EV93 run on MnIr2Al in P4/mmm, #123 finished: magnetic moment = 1.00 μ_B/atom
B3LYP run on HCoOCl in P6_3mc, #186, parallel (FM) spin order finished: magnetic moment = 0.75 μ_B/atom